Rb2Sr2Ca5 (P4/nmm) by r²SCAN+rVV10 → formation energy 0.06 eV/atom
Nd2NiGeO6 (P21/c, no. 14) by r2SCAN → formation energy -2.70 eV/atom
Cu6SbAsS8 (P-42m, no. 111) by r2SCAN → formation energy -0.30 eV/atom
Zr4Si3As4Te (Pmm2) by r2SCAN → formation energy -0.86 eV/atom
Ti3Nb2N6 (P-3m1, no. 164) by r2SCAN → formation energy -1.49 eV/atom
HfNi7 (Fm-3m) by r2SCAN → formation energy -0.12 eV/atom
LuBi3O6 (Cm, no. 8) by r²SCAN+U → formation energy -1.97 eV/atom
TlLa2SbO6 (P21/c, no. 14) by r2SCAN → formation energy -2.54 eV/atom